Task: estimate the hybrid DFT (HSE06) result for the complex formed by oxygen-site carbon and hafnium-site silicon in monoclinic HfO2 (P21/c) (on the O site with 4 Hf neighbours at a mean 2.20 Å, net spin 0 μB at charge 0 and 1 μB at charge -1) (remark: it has rearranged away from the named sites; one charge is never the lowest (negative U); a lower electronic state was found; the host also self-traps holes; such energies were too low in their lab check).
Answer: vertical emission energy for radiative capture of a hole by the defect in charge state -1 1.28 eV